Simulation summary

formula & case & functional & remark & Arrhenius activation energy E$_{a}$ with the adsorbed state as initial state, T = 250 °C [eV] & log10 k$_{fwd}$ (k$_{fwd}$ in s⁻¹, adsorbed reactant) at 250 °C & log10 of the backward rate constant (s⁻¹) at 250 °C & log10 of the reaction probability per surface collision at 250 °C \\
\hline
bare W(110) slab & reaction [C3H5O]* + Hf(NMe2)4 → NMe2* + [C3H5O]Hf(NMe2)3 (Hf(NMe2)4 = tetrakis(dimethylamido)hafnium) at a full inhibitor layer of acetone (bound by acetone → C3H5O* + ½ H2; 4.7 per nm²), 1.48 nm² periodic slab, gas held at 10 Pa & transition-state theory on rev-vdW-DF2//r²SCAN+rVV10 & not checked against measurements; with estimated vibrations & 1.86 & -9.4 & -0.8 & -23.2 \\